Computed values

1. B2 LaZn, Li dopant on a Zn site (Li(Zn)), 1 of 16 replaced: GGA-PBE a-axis lattice constant 3.770 angstrom, mean distance between the dopant and its 8 nearest neighbours 3.334 angstrom, relative change in volume per atom 0.490 %
2. B2 AuZn (Pm-3m), Al substituting for Zn, 1 in 16: GGA-PBE a-axis lattice constant 3.188 angstrom, mean distance between the dopant and its 8 nearest neighbours 2.722 angstrom, relative change in volume per atom 0.138 %
3. ScInAl₂O₆ (#146), Zn dopant on an Al site (Zn(Al)) (site 1 of 2), 1 of 8 replaced: GGA-PBEsol a-axis lattice constant 5.132 angstrom, cell parameter along the c axis 13.39 angstrom, mean distance between the dopant and its 6 nearest neighbours 2.061 angstrom, relative change in volume per atom 1.933 %
4. Mo2Ni3P (P63/mmc): GGA-PBEsol a-axis lattice constant 4.698 angstrom, cell parameter along the c axis 7.324 angstrom, density 9.464 g cm⁻³, average nearest-neighbour interatomic distance 2.412 angstrom, separation of the closest pair of atoms 2.286 angstrom; vs experiment: a = 4.688, c = 7.601 Å (MgZn2 type, X-ray diffraction), density = 9.15 g/cm³ (MgZn2 type, X-ray density, X-ray diffraction)
5. LaY₂ (#187), Ca dopant on an Y site (Ca(Y)) (next to 12 Y), 6.25% Ca doping: GGA-PBEsol a-axis lattice constant 3.619 angstrom, cell parameter along the c axis 17.27 angstrom, mean distance between the dopant and its 12 nearest neighbours 3.579 angstrom, relative change in volume per atom 0.576 %
6. Re₂RuB₂ (#127), W dopant on a Re site (W(Re)), 25% W doping: r²SCAN a-axis lattice constant 5.490 angstrom, cell parameter along the c axis 3.618 angstrom, mean distance between the dopant and its 15 nearest neighbours 2.653 angstrom, relative change in volume per atom 0.868 %
7. TaNbVN3 (P3): GGA-PBEsol a-axis lattice constant 5.083 angstrom, cell parameter along the c axis 2.808 angstrom
8. Ta₃CN₂ (#40): GGA-PBEsol a-axis lattice constant 5.818 angstrom, lattice parameter b 8.993 angstrom, cell parameter along the c axis 5.254 angstrom, density 14.08 g cm⁻³, average nearest-neighbour interatomic distance 2.083 angstrom, separation of the closest pair of atoms 2.034 angstrom
9. Hg3Bi2S2Cl8 (C2/m), Pb substituting for Bi, 25% Pb: r²SCAN+D3(BJ) a-axis lattice constant 13.02 angstrom, lattice parameter b 7.420 angstrom, cell parameter along the c axis 9.294 angstrom, mean distance between the dopant and its 7 nearest neighbours 2.833 angstrom, relative change in volume per atom -0.266 %
10. TaNbAl6 (Cmmm), Hf substituting for Nb, under -0.75% of biaxial strain in the (010) plane ({001} on the underlying tetragonal axes), 1 in 4: GGA-PBEsol a-axis lattice constant 5.370 angstrom, lattice parameter b 8.603 angstrom, cell parameter along the c axis 5.370 angstrom, mean distance between the dopant and its 12 nearest neighbours 2.824 angstrom, relative change in volume per atom 0.512 %
11. TiMoN₂ (#164): LDA a-axis lattice constant 2.817 angstrom, cell parameter along the c axis 5.500 angstrom, density 7.551 g cm⁻³, average nearest-neighbour interatomic distance 2.116 angstrom, separation of the closest pair of atoms 2.102 angstrom
12. SnGe₂Si₃N₈ (#6), Al dopant on a Si site (Al(Si)) (site 1 of 3), 1 of 6 replaced: r²SCAN a-axis lattice constant 7.881 angstrom, lattice parameter b 3.058 angstrom, cell parameter along the c axis 7.984 angstrom, mean distance between the dopant and its 4 nearest neighbours 1.849 angstrom, relative change in volume per atom 1.966 %